Relaxed structures from a DFT study of interstitial H in amorphous In-Al oxide (In:Al = 2:1)

They can include metastable forms and reference structures, such as a clean host or a free molecule. Learned potentials proposed many of the starting structures, and made any amorphous part.

A periodic cell (Al20HIn40O90, charge +1), relaxed in r2SCAN:
151
Lattice="12.4319 0 0 0 12.4319 0 0 0 12.4319" pbc="T T T"
O 6.745 0.166 0.021
O 7.538 7.179 0.118
Al 5.964 1.839 0.226
O 6.985 3.273 0.226
In 10.224 10.066 0.193
In 9.591 6.684 0.413
In 6.505 5.331 0.454
O 4.055 7.472 0.641
In 10.871 0.806 0.675
In 9.123 3.448 0.71
In 4.617 9.47 0.7
O 1.413 10.467 0.741
O 11.384 2.816 1.031
Al 2.59 11.766 0.961
O 4.596 1.907 1.342
Al 7.314 8.792 1.27
O 9.054 8.739 1.407
O 9.326 11.881 1.464
Al 7.573 12.011 1.481
In 2.575 2.712 1.615
O 8.356 5.207 1.714
O 4.083 11.161 1.654
O 2.216 0.656 1.99
O 5.115 5.267 1.961
In 0.412 6.443 1.986
O 10.801 6.675 2.129
Al 0.589 9.932 2.187
O 11.267 9.954 2.171
O 7.067 10.456 2.169
Al 4.272 6.823 2.284
O 6.236 7.853 2.325
O 6.935 0.85 2.536
O 11.569 0.579 2.693
O 0.999 8.327 2.691
In 4.861 0.323 2.765
O 9.42 3.041 2.845
O 2.578 6.241 2.788
Al 0.862 0.518 3.205
O 0.336 4.769 3.163
In 10.185 8.288 3.206
O 1.035 2.324 3.266
In 11.508 3.059 3.337
O 1.169 11.15 3.265
O 3.154 3.765 3.361
O 3.948 8.215 3.436
In 10.273 11.514 3.424
Al 8.616 4.839 3.454
In 5.185 4.034 3.754
Al 2.245 7.8 3.876
In 8.114 1.837 3.991
Al 1.873 5.022 4.04
Al 6.626 7.385 3.968
O 7.243 3.766 4.071
O 8.282 6.706 4.056
O 9.2 9.787 4.327
O 4.526 1.549 4.378
In 7.284 10.659 4.379
O 5.284 11.318 4.365
O 5.606 6.087 4.547
O 8.629 12.371 4.617
O 9.92 4.817 4.725
In 2.525 2.238 4.931
O 1.136 0.591 5.047
O 1.495 6.587 4.978
O 6.436 8.751 5.116
O 2.264 9.08 5.121
In 4.311 9.573 5.135
O 11.461 11.169 5.144
O 11.021 7.938 5.167
O 10.834 2.115 5.303
In 1.433 10.915 5.319
O 1.945 4.11 5.6
O 4.894 3.8 5.918
In 9.429 6.61 5.878
In 4.916 0.213 6.068
In 10.311 9.801 6.247
In 11.731 0.487 6.321
O 3.327 11.373 6.347
O 8.18 2.017 6.425
In 9.768 3.567 6.39
In 6.1 5.378 6.422
In 0.229 7.269 6.496
H 7.295 2.328 6.717
O 6.853 11.091 6.65
O 3.322 1.627 6.801
O 8.227 5.022 6.977
Al 2.373 4.926 7.077
O 8.848 8.416 7.125
O 3.608 6.205 7.169
O 4.556 9.009 7.22
O 0.642 11.269 7.215
In 8.184 0.051 7.329
In 6.743 8.822 7.322
Al 4.487 2.898 7.387
O 10.865 6.242 7.39
O 5.787 1.53 7.532
O 10.086 11.695 7.622
O 0.908 5.561 7.734
Al 3.293 7.837 7.712
O 1.641 8.412 7.698
O 11.588 8.96 7.742
In 2.183 0.212 7.942
O 0.37 1.431 7.884
O 6.341 6.711 8.002
O 10.934 3.692 8.102
O 3.169 3.851 8.26
Al 0.751 9.856 8.301
O 5.745 3.96 8.485
Al 11.863 5.182 8.572
In 10.255 7.748 8.835
Al 11.842 2.417 8.917
In 7.738 5.204 9.096
O 2.392 10.709 9.073
In 4.611 5.649 9.198
O 3.886 7.714 9.409
O 6.511 9.453 9.389
In 4.346 9.917 9.391
O 7.935 0.584 9.501
In 6.383 2.156 9.457
O 2.901 1.403 9.576
O 10.665 1.344 9.667
O 8.208 3.23 9.705
O 11.652 6.408 9.836
O 8.674 6.945 9.824
O 12.342 10.412 9.77
In 10.679 11.601 9.822
O 0.237 3.666 9.912
O 5.123 11.804 9.976
In 2.398 3.387 10.239
Al 9.089 1.819 10.279
Al 3.951 0.523 10.667
O 3.198 5.296 10.685
O 6.223 5.812 10.675
In 6.965 7.85 10.666
In 7.057 11.26 10.749
O 9.063 10.591 10.805
O 1.173 8.281 10.996
O 5.103 1.866 11.068
In 1.557 10.404 11.082
Al 12.228 7.271 11.239
In 2.939 7.298 11.308
O 3.576 9.508 11.346
O 2.801 12.215 11.737
O 10.817 8.16 11.787
O 11.418 11.691 11.893
O 9.277 1.696 11.993
In 12.189 4.098 12.023
O 10.174 4.847 11.953
O 1.719 3.207 12.25
O 6.528 9.514 12.184
O 0.465 6.066 12.379

A periodic cell (Al20HIn40O90, charge +1), relaxed in HSE06:
151
Lattice="12.4319 0 0 0 12.4319 0 0 0 12.4319" pbc="T T T"
O 6.754 0.137 0.02
O 7.556 7.168 0.126
Al 5.979 1.817 0.237
In 10.218 10.065 0.193
O 6.976 3.272 0.261
In 9.604 6.686 0.447
In 6.521 5.328 0.468
O 4.035 7.512 0.642
In 10.851 0.806 0.677
In 9.124 3.454 0.719
In 4.612 9.499 0.665
O 1.408 10.47 0.724
Al 2.576 11.774 0.944
O 11.383 2.806 1.025
O 4.574 1.857 1.31
Al 7.311 8.794 1.292
O 9.051 8.753 1.417
O 9.322 11.877 1.467
Al 7.574 11.998 1.49
In 2.582 2.7 1.602
O 8.361 5.201 1.729
O 4.056 11.157 1.666
O 2.142 0.669 1.929
O 5.118 5.298 1.955
In 0.411 6.459 1.997
O 10.809 6.708 2.151
Al 0.595 9.944 2.179
O 11.273 9.964 2.171
O 7.059 10.458 2.198
Al 4.276 6.854 2.273
O 6.242 7.842 2.335
O 6.91 0.871 2.491
O 11.553 0.585 2.688
O 1.009 8.341 2.686
In 4.87 0.303 2.755
O 9.426 3.043 2.85
O 2.579 6.262 2.785
Al 0.844 0.526 3.19
O 0.33 4.783 3.167
In 10.208 8.32 3.21
O 1.029 2.332 3.264
In 11.509 3.063 3.339
O 3.151 3.779 3.334
O 1.164 11.162 3.262
In 10.277 11.521 3.426
Al 8.599 4.834 3.469
O 3.969 8.207 3.458
In 5.164 4.089 3.754
In 8.098 1.837 3.943
Al 2.257 7.819 3.874
Al 1.874 5.048 4.026
Al 6.618 7.376 3.979
O 7.219 3.745 4.05
O 8.263 6.68 4.082
O 4.431 1.52 4.335
O 9.218 9.79 4.335
In 7.306 10.649 4.414
O 5.316 11.343 4.417
O 8.617 12.385 4.534
O 5.614 6.076 4.575
O 9.893 4.798 4.744
In 2.483 2.264 4.917
O 1.127 0.597 5.034
O 1.492 6.615 4.971
O 6.434 8.743 5.119
O 2.298 9.117 5.101
In 4.338 9.576 5.144
O 11.022 7.936 5.173
O 11.441 11.181 5.157
O 10.864 2.126 5.32
In 1.455 10.937 5.313
O 1.964 4.142 5.584
O 4.906 3.789 5.911
In 9.44 6.597 5.868
In 4.835 0.283 6.031
In 11.742 0.486 6.322
In 10.316 9.793 6.254
O 8.19 1.965 6.447
In 9.762 3.54 6.398
In 6.138 5.337 6.423
O 3.326 11.396 6.369
In 0.229 7.268 6.494
H 7.301 2.264 6.722
O 7.019 10.978 6.665
O 3.278 1.658 6.793
O 8.233 4.993 6.995
Al 2.368 4.94 7.076
O 8.865 8.38 7.114
O 3.595 6.214 7.182
O 4.567 9.013 7.224
O 0.658 11.271 7.2
In 6.769 8.809 7.33
In 8.209 0.02 7.376
Al 4.461 2.911 7.385
O 10.873 6.235 7.38
O 5.753 1.523 7.51
O 10.112 11.696 7.645
O 0.898 5.562 7.723
Al 3.29 7.848 7.707
O 1.637 8.421 7.677
O 11.584 8.961 7.753
O 0.354 1.409 7.91
In 2.179 0.217 7.959
O 6.34 6.686 7.983
O 10.937 3.689 8.102
O 3.147 3.858 8.257
Al 0.753 9.866 8.292
O 5.719 3.951 8.486
Al 11.861 5.181 8.567
In 10.255 7.724 8.809
Al 11.831 2.414 8.928
In 7.73 5.204 9.102
O 2.404 10.707 9.066
In 4.617 5.666 9.183
In 6.373 2.153 9.431
O 3.879 7.72 9.4
O 6.512 9.421 9.406
In 4.356 9.911 9.376
O 7.922 0.591 9.497
O 2.927 1.411 9.581
O 10.649 1.349 9.68
O 8.183 3.23 9.712
O 11.649 6.409 9.831
O 8.67 6.944 9.797
O 12.365 10.438 9.768
In 10.692 11.604 9.832
O 0.232 3.657 9.924
O 5.138 11.781 9.975
In 2.393 3.399 10.237
Al 9.072 1.824 10.286
Al 3.974 0.513 10.662
O 3.209 5.305 10.665
O 6.229 5.822 10.673
In 6.99 7.84 10.683
O 9.064 10.604 10.802
In 7.062 11.249 10.756
O 1.177 8.26 11.013
O 5.144 1.837 11.06
In 1.577 10.38 11.069
Al 12.219 7.262 11.248
In 2.95 7.297 11.297
O 3.582 9.503 11.322
O 2.823 12.191 11.719
O 10.818 8.154 11.811
O 11.386 11.695 11.9
O 9.267 1.714 11.998
In 12.19 4.094 12.035
O 10.179 4.855 11.989
O 1.732 3.236 12.249
O 6.529 9.504 12.204
O 0.435 6.06 12.4

A periodic cell (Al20HIn40O90, charge -1), relaxed in r2SCAN:
151
Lattice="12.4319 0 0 0 12.4319 0 0 0 12.4319" pbc="T T T"
O 6.804 0.212 0.037
O 7.545 7.181 0.144
Al 5.98 1.85 0.206
O 7.02 3.257 0.186
In 10.26 10.074 0.18
In 6.484 5.317 0.42
In 9.582 6.679 0.386
In 10.922 0.796 0.675
In 9.123 3.429 0.74
O 4.174 7.256 0.678
O 1.419 10.482 0.76
Al 2.658 11.74 0.933
In 4.581 9.269 1.048
O 11.4 2.81 1.067
O 4.606 1.894 1.314
Al 7.35 8.891 1.251
O 9.081 8.772 1.368
O 9.374 11.909 1.442
Al 7.63 12.105 1.518
In 2.612 2.697 1.62
O 4.176 11.189 1.583
O 8.346 5.182 1.688
O 5.037 5.041 1.807
O 2.266 0.614 1.988
In 0.369 6.415 2.006
O 10.769 6.659 2.122
Al 0.581 9.928 2.188
O 11.265 9.949 2.178
O 7.136 10.542 2.176
O 6.267 8.003 2.313
Al 4.349 6.648 2.416
O 6.967 0.948 2.566
O 0.964 8.305 2.648
O 11.623 0.55 2.686
In 4.892 0.341 2.752
O 2.594 6.234 2.834
O 9.411 3.081 2.91
O 3.853 8.417 3.137
Al 0.913 0.481 3.201
O 1.074 2.29 3.241
O 0.332 4.745 3.18
In 10.093 8.247 3.22
In 11.535 3.005 3.338
O 1.194 11.108 3.288
O 3.134 3.762 3.375
Al 8.64 4.888 3.439
In 10.296 11.499 3.415
In 5.172 4.037 3.722
Al 2.245 7.823 3.799
O 8.333 6.794 3.88
Al 6.615 7.391 3.95
O 5.263 6.245 4.046
In 8.084 1.91 4.135
Al 1.866 5.038 4.06
O 7.227 3.935 4.156
O 9.185 9.79 4.346
O 5.249 11.326 4.306
O 4.58 1.589 4.371
In 7.288 10.724 4.391
O 8.688 12.379 4.505
O 9.84 4.87 4.802
In 2.535 2.246 4.918
O 1.44 6.628 4.933
O 1.174 0.565 5.038
O 6.402 8.805 5.073
O 2.319 9.053 5.097
In 4.336 9.577 5.074
O 10.959 7.939 5.187
O 11.481 11.154 5.157
O 11.017 2.184 5.306
In 1.464 10.889 5.341
O 1.949 4.128 5.607
H 7.103 6.669 5.777
O 4.904 3.879 5.922
In 9.325 6.618 5.917
In 4.976 0.207 6.07
In 11.76 0.486 6.31
O 8.259 2.056 6.308
In 10.265 9.822 6.259
In 9.774 3.506 6.415
In 6.367 5.182 6.432
O 3.342 11.393 6.356
In 0.187 7.269 6.466
O 6.808 11.332 6.534
O 3.316 1.656 6.762
Al 2.364 4.928 7.097
O 8.382 4.968 7.198
O 3.539 6.237 7.207
O 8.793 8.425 7.157
O 4.552 8.971 7.162
O 0.673 11.261 7.233
In 8.181 0.233 7.272
In 6.658 8.594 7.324
Al 4.504 2.898 7.381
O 10.852 6.294 7.401
O 5.677 1.484 7.627
O 10.059 11.72 7.605
O 0.881 5.556 7.716
Al 3.259 7.874 7.715
O 1.595 8.421 7.666
O 11.542 9.001 7.768
In 2.233 0.201 7.924
O 0.391 1.402 7.898
O 10.986 3.688 8.114
O 6.317 6.601 8.125
O 3.171 3.841 8.255
Al 0.74 9.852 8.317
O 5.756 3.948 8.477
Al 11.828 5.214 8.536
Al 11.874 2.405 8.928
In 10.24 7.77 8.863
In 4.615 5.658 9.148
O 2.422 10.648 9.11
In 7.765 5.197 9.228
In 6.412 2.159 9.436
O 3.852 7.753 9.422
O 6.497 9.409 9.367
O 7.952 0.584 9.524
O 2.92 1.382 9.564
In 4.361 9.867 9.564
O 10.675 1.339 9.661
O 8.223 3.223 9.785
O 11.651 6.389 9.847
O 12.354 10.395 9.797
In 10.679 11.592 9.784
O 8.691 6.977 9.906
O 0.277 3.598 9.964
O 5.136 11.764 10.043
In 2.429 3.37 10.244
Al 9.103 1.801 10.305
O 3.209 5.292 10.644
Al 3.968 0.514 10.667
O 6.217 5.798 10.717
In 6.939 7.861 10.714
O 9.082 10.577 10.797
In 7.067 11.247 10.803
O 1.217 8.227 11.011
O 5.112 1.86 11.054
In 1.583 10.348 11.108
Al 12.257 7.238 11.248
In 3.006 7.265 11.385
O 3.601 9.439 11.542
O 2.787 12.208 11.708
O 10.863 8.15 11.799
O 11.44 11.693 11.867
O 9.339 1.696 12.011
In 12.204 4.067 12.03
O 10.19 4.824 11.966
O 6.502 9.529 12.195
O 1.749 3.194 12.264
O 0.472 6.033 12.401

A periodic cell (Al20HIn40O90, charge -1), relaxed in HSE06:
151
Lattice="12.4319 0 0 0 12.4319 0 0 0 12.4319" pbc="T T T"
O 6.822 0.198 0.046
O 7.573 7.173 0.144
Al 5.993 1.833 0.232
O 7.02 3.253 0.221
In 10.251 10.07 0.187
In 6.509 5.314 0.419
In 9.598 6.677 0.426
In 10.912 0.787 0.676
O 4.142 7.285 0.666
O 1.403 10.484 0.749
In 9.132 3.431 0.752
Al 2.645 11.737 0.915
In 4.575 9.28 1.014
O 11.412 2.789 1.065
O 4.593 1.854 1.307
Al 7.349 8.902 1.261
O 9.077 8.786 1.383
O 9.377 11.91 1.448
Al 7.638 12.107 1.536
In 2.623 2.678 1.62
O 4.156 11.182 1.577
O 8.358 5.179 1.696
O 5.062 5.089 1.798
O 2.224 0.609 1.95
In 0.364 6.425 2.017
O 10.777 6.695 2.152
Al 0.581 9.934 2.189
O 11.265 9.954 2.19
O 7.135 10.547 2.184
O 6.262 8.004 2.304
Al 4.357 6.687 2.398
O 6.943 0.965 2.542
O 0.976 8.31 2.633
O 11.629 0.555 2.684
In 4.894 0.313 2.754
O 2.609 6.241 2.84
O 9.43 3.092 2.92
O 3.855 8.425 3.121
Al 0.917 0.478 3.197
O 1.098 2.287 3.247
O 0.344 4.74 3.161
In 10.088 8.274 3.238
In 11.559 2.988 3.324
O 1.189 11.104 3.304
O 3.16 3.758 3.361
Al 8.638 4.889 3.446
In 10.305 11.508 3.419
In 5.17 4.127 3.722
Al 2.249 7.828 3.789
O 8.335 6.801 3.877
Al 6.627 7.395 3.937
Al 1.874 5.043 4.045
O 5.258 6.28 4.04
In 8.079 1.919 4.11
O 7.215 3.926 4.129
O 5.241 11.285 4.302
O 4.528 1.509 4.381
O 9.186 9.807 4.365
In 7.292 10.739 4.401
O 8.673 12.396 4.413
O 9.806 4.88 4.827
In 2.55 2.251 4.914
O 1.416 6.641 4.91
O 1.195 0.563 5.029
In 4.375 9.524 5.035
O 6.433 8.791 5.078
O 2.354 9.061 5.085
O 10.946 7.953 5.202
O 11.444 11.193 5.178
O 11.069 2.215 5.31
In 1.534 10.907 5.348
O 1.977 4.144 5.59
H 7.11 6.604 5.768
O 4.928 3.869 5.916
In 9.315 6.626 5.914
In 4.973 0.203 6.071
In 11.804 0.506 6.286
O 8.308 2.044 6.278
In 10.261 9.839 6.274
In 9.798 3.504 6.414
O 3.349 11.419 6.413
In 6.419 5.111 6.465
In 0.18 7.27 6.451
O 6.814 11.431 6.485
O 3.293 1.676 6.771
Al 2.356 4.929 7.094
O 8.776 8.407 7.146
O 4.559 8.942 7.124
O 8.402 4.941 7.239
O 3.516 6.241 7.214
O 0.689 11.259 7.21
In 8.187 0.259 7.299
In 6.642 8.515 7.333
Al 4.487 2.9 7.38
O 10.851 6.299 7.385
O 5.662 1.496 7.632
O 1.573 8.427 7.642
O 10.017 11.693 7.636
O 0.865 5.551 7.695
Al 3.242 7.884 7.697
O 11.519 9.012 7.785
In 2.241 0.208 7.938
O 0.377 1.379 7.918
O 11.001 3.688 8.12
O 6.307 6.556 8.114
O 3.159 3.849 8.257
Al 0.733 9.864 8.308
O 5.738 3.946 8.487
Al 11.816 5.227 8.517
In 10.229 7.757 8.838
Al 11.867 2.396 8.943
In 4.603 5.664 9.133
O 2.426 10.633 9.108
In 7.759 5.194 9.251
In 6.394 2.163 9.438
O 3.834 7.762 9.402
O 6.473 9.364 9.36
O 7.937 0.601 9.524
O 2.941 1.387 9.577
In 4.358 9.86 9.566
O 10.651 1.337 9.659
O 8.195 3.226 9.812
O 11.641 6.39 9.838
O 12.364 10.433 9.787
In 10.662 11.588 9.786
O 8.679 6.984 9.873
O 0.28 3.556 9.999
O 5.146 11.741 10.059
In 2.425 3.372 10.25
Al 9.088 1.807 10.315
O 3.209 5.299 10.627
Al 3.982 0.504 10.674
O 6.22 5.812 10.722
In 6.96 7.861 10.73
O 9.064 10.585 10.806
In 7.066 11.251 10.823
O 1.204 8.211 11.021
O 5.139 1.834 11.068
In 1.583 10.33 11.098
Al 12.239 7.227 11.254
In 3.001 7.266 11.365
O 3.591 9.433 11.525
O 2.789 12.187 11.69
O 10.855 8.141 11.819
O 11.402 11.688 11.869
O 9.345 1.713 12.017
In 12.215 4.057 12.049
O 10.206 4.827 12.009
O 6.497 9.518 12.201
O 1.774 3.222 12.279
O 0.442 6.028 12.418

A periodic cell (Al20HIn40O90, charge +1), relaxed in r2SCAN:
151
Lattice="12.4319 0 0 0 12.4319 0 0 0 12.4319" pbc="T T T"
O 6.759 0.195 0.077
O 7.528 7.185 0.122
Al 5.959 1.851 0.241
O 6.983 3.281 0.234
In 10.225 10.051 0.151
In 6.503 5.338 0.444
In 9.587 6.681 0.408
In 10.898 0.8 0.638
O 4.043 7.444 0.622
In 4.616 9.43 0.674
O 1.436 10.452 0.734
In 9.129 3.454 0.752
Al 2.623 11.739 0.937
O 11.383 2.812 1.045
Al 7.326 8.808 1.28
O 4.62 1.92 1.379
O 9.065 8.73 1.396
O 9.363 11.857 1.432
Al 7.614 12.038 1.518
In 2.582 2.679 1.615
O 4.133 11.145 1.586
O 8.353 5.225 1.715
O 2.309 0.594 2.032
O 5.125 5.288 1.965
In 0.396 6.419 1.996
O 10.787 6.651 2.137
O 11.301 9.861 2.115
Al 0.621 9.882 2.165
O 7.116 10.47 2.172
Al 4.234 6.808 2.268
O 6.252 7.888 2.347
O 11.639 0.54 2.628
O 6.959 0.813 2.642
O 1.036 8.288 2.672
In 4.852 0.294 2.758
O 2.574 6.201 2.793
O 9.393 3.065 2.887
O 0.333 4.732 3.147
Al 0.911 0.486 3.194
O 1.075 2.289 3.228
In 10.121 8.236 3.231
In 11.528 3.016 3.323
O 1.133 11.1 3.278
In 10.416 11.409 3.303
O 3.159 3.745 3.361
O 3.946 8.173 3.441
Al 8.648 4.88 3.455
In 5.156 4.095 3.758
Al 2.244 7.758 3.885
Al 1.857 4.985 4.042
Al 6.623 7.382 3.985
In 7.995 1.963 4.068
O 7.216 3.912 4.11
O 8.311 6.753 4.05
O 9.193 9.822 4.313
O 5.244 11.242 4.287
O 8.797 -0.001 4.371
O 4.571 1.508 4.388
In 7.257 10.633 4.363
O 5.627 6.096 4.619
O 9.911 4.827 4.755
In 2.578 2.215 4.924
O 1.196 0.561 5.026
O 1.457 6.553 4.963
O 6.449 8.748 5.147
O 2.263 9.033 5.135
In 4.311 9.539 5.135
H 9.239 0.133 5.222
O 11.007 7.965 5.178
O 11.399 11.218 5.162
O 11.022 2.156 5.271
In 1.48 10.892 5.322
O 1.945 4.072 5.595
O 4.886 3.745 5.915
In 9.454 6.593 5.903
In 4.978 0.17 6.058
O 8.318 1.937 6.219
In 11.807 0.515 6.307
In 10.251 9.842 6.277
O 3.362 11.338 6.34
In 9.766 3.47 6.365
In 6.273 5.174 6.376
In 0.221 7.258 6.491
O 6.849 11.364 6.455
O 3.35 1.583 6.791
O 8.31 5.004 7.023
Al 2.367 4.885 7.078
O 8.82 8.396 7.123
O 3.549 6.197 7.178
O 4.551 8.975 7.214
O 0.65 11.268 7.19
In 6.705 8.631 7.336
Al 4.516 2.838 7.398
O 10.887 6.272 7.41
In 8.003 0.3 7.475
O 9.93 11.734 7.618
O 5.761 1.438 7.672
O 0.901 5.527 7.725
Al 3.257 7.826 7.704
O 1.604 8.408 7.7
O 11.547 9 7.75
In 2.215 0.195 7.942
O 0.384 1.405 7.924
O 6.333 6.601 7.952
O 10.941 3.678 8.087
O 3.184 3.812 8.252
Al 0.727 9.863 8.289
O 5.762 3.955 8.464
Al 11.855 5.169 8.562
Al 11.836 2.409 8.925
In 10.266 7.76 8.858
In 7.755 5.212 9.117
In 4.605 5.64 9.134
O 2.392 10.697 9.061
O 6.501 9.421 9.348
O 3.88 7.71 9.392
In 4.347 9.899 9.386
In 6.372 2.228 9.521
O 7.903 0.628 9.618
O 2.919 1.392 9.57
O 10.646 1.355 9.686
O 8.218 3.26 9.756
O 11.65 6.381 9.842
O 8.667 6.967 9.822
O 12.332 10.44 9.751
In 10.636 11.601 9.764
O 0.236 3.647 9.927
O 5.125 11.765 10.034
In 2.399 3.373 10.23
Al 9.092 1.85 10.332
Al 3.953 0.512 10.67
O 3.204 5.286 10.65
O 6.214 5.818 10.663
In 6.96 7.858 10.675
O 9.043 10.577 10.79
In 7.051 11.271 10.801
O 1.16 8.276 10.985
O 5.082 1.861 11.101
In 1.541 10.404 11.066
Al 12.227 7.252 11.237
In 2.928 7.28 11.277
O 3.561 9.489 11.334
O 2.772 12.222 11.721
O 10.805 8.144 11.755
O 11.411 11.679 11.852
O 9.277 1.708 12.039
In 12.195 4.088 12.028
O 10.176 4.838 11.967
O 6.536 9.521 12.184
O 1.727 3.187 12.252
O 0.467 6.058 12.384

A periodic cell (Al20HIn40O90, charge +1), relaxed in HSE06:
151
Lattice="12.4319 0 0 0 12.4319 0 0 0 12.4319" pbc="T T T"
O 6.776 0.192 0.085
O 7.553 7.181 0.131
Al 5.968 1.842 0.248
In 10.216 10.045 0.173
O 6.977 3.285 0.264
In 6.524 5.342 0.45
In 9.601 6.682 0.454
In 10.888 0.792 0.637
O 4.015 7.463 0.615
In 4.611 9.434 0.636
O 1.413 10.46 0.728
In 9.132 3.455 0.761
Al 2.618 11.731 0.909
O 11.396 2.791 1.036
Al 7.328 8.826 1.296
O 4.607 1.87 1.357
O 9.063 8.744 1.417
O 9.37 11.874 1.451
Al 7.627 12.054 1.532
In 2.598 2.659 1.607
O 4.118 11.129 1.57
O 8.359 5.221 1.726
O 2.278 0.579 1.991
O 5.143 5.321 1.962
In 0.39 6.436 2.004
O 11.297 9.873 2.143
O 10.795 6.691 2.171
Al 4.215 6.812 2.245
Al 0.617 9.892 2.173
O 7.125 10.491 2.18
O 6.267 7.907 2.359
O 11.646 0.546 2.626
O 6.951 0.838 2.633
In 4.867 0.262 2.746
O 1.058 8.299 2.66
O 2.565 6.2 2.779
O 9.411 3.077 2.892
O 0.336 4.734 3.129
Al 0.92 0.486 3.174
O 1.105 2.291 3.217
In 11.555 3.012 3.29
O 3.187 3.752 3.341
In 10.11 8.261 3.259
O 1.101 11.097 3.313
In 10.419 11.426 3.316
Al 8.645 4.882 3.465
O 3.97 8.123 3.462
In 5.163 4.158 3.762
Al 2.255 7.758 3.88
Al 1.856 4.99 4.023
Al 6.628 7.383 3.99
In 8.009 1.969 4.062
O 7.213 3.898 4.096
O 8.316 6.764 4.051
O 8.776 0.012 4.335
O 9.19 9.838 4.337
O 5.23 11.202 4.267
O 4.537 1.448 4.375
In 7.255 10.64 4.365
O 5.671 6.088 4.66
O 9.882 4.845 4.777
In 2.613 2.235 4.906
O 1.44 6.565 4.944
O 1.253 0.566 4.996
O 2.313 9.044 5.116
In 4.358 9.499 5.13
H 9.234 0.097 5.178
O 10.996 7.989 5.202
O 6.466 8.745 5.166
O 11.26 11.344 5.228
O 11.093 2.236 5.257
In 1.595 10.916 5.324
O 1.968 4.085 5.573
O 4.898 3.725 5.908
In 9.445 6.605 5.902
In 4.985 0.179 6.045
In 11.915 0.601 6.228
O 8.386 1.922 6.215
In 10.221 9.875 6.32
In 9.788 3.481 6.364
In 6.301 5.12 6.391
O 3.402 11.345 6.385
O 6.84 11.465 6.388
In 0.209 7.257 6.475
O 3.331 1.587 6.785
O 8.314 4.993 7.045
Al 2.358 4.884 7.072
O 8.801 8.366 7.117
O 0.677 11.269 7.139
O 3.526 6.198 7.184
O 4.554 8.949 7.207
Al 4.494 2.835 7.399
O 10.888 6.268 7.396
In 6.693 8.552 7.357
In 8.019 0.299 7.478
O 5.742 1.453 7.672
O 0.887 5.522 7.706
Al 3.232 7.828 7.692
O 1.581 8.418 7.667
O 9.791 11.586 7.74
O 11.525 9.011 7.77
O 0.38 1.392 7.929
In 2.232 0.191 7.958
O 6.314 6.554 7.95
O 10.953 3.673 8.089
O 3.163 3.809 8.246
Al 0.714 9.882 8.266
O 5.737 3.956 8.476
Al 11.85 5.172 8.551
In 10.258 7.738 8.831
Al 11.826 2.394 8.932
O 2.4 10.69 9.049
In 7.739 5.209 9.131
In 4.596 5.649 9.127
O 6.481 9.371 9.344
O 3.847 7.709 9.379
In 4.346 9.884 9.377
In 6.363 2.229 9.507
O 7.883 0.642 9.617
O 2.939 1.394 9.576
O 10.622 1.339 9.667
O 12.351 10.496 9.731
O 8.197 3.266 9.77
O 11.64 6.379 9.836
O 8.657 6.967 9.791
In 10.598 11.57 9.778
O 0.233 3.614 9.948
O 5.133 11.734 10.048
In 2.393 3.373 10.229
Al 9.079 1.852 10.329
O 3.198 5.289 10.632
Al 3.97 0.5 10.668
O 6.214 5.835 10.672
In 6.989 7.857 10.695
O 9.012 10.572 10.838
In 7.05 11.282 10.82
O 1.145 8.261 10.994
O 5.111 1.837 11.098
In 1.54 10.383 11.051
Al 12.208 7.239 11.245
In 2.916 7.276 11.262
O 3.547 9.477 11.314
O 2.776 12.197 11.694
O 10.802 8.135 11.786
O 11.367 11.667 11.856
O 9.289 1.73 12.034
In 12.205 4.08 12.041
O 10.194 4.846 12.018
O 6.529 9.51 12.194
O 1.749 3.207 12.258
O 0.444 6.052 12.4
